First-principles data

triclinic Ag4TeSe2 in P1 by r2SCAN => bulk modulus 40 GPa